DFT results

[LAK on r2SCAN geometries] amorphous InGaZnO4 of low density (5.24 g/cm³), O atom (bonded to 2 In and 1 Ga at 1.82 to 2.12 Å), defect-free, quenched sample 4 (remark: such values missed their lab check; a learned potential made the glass): quadrupole coupling C_Q of ¹⁷O = 5.19 MHz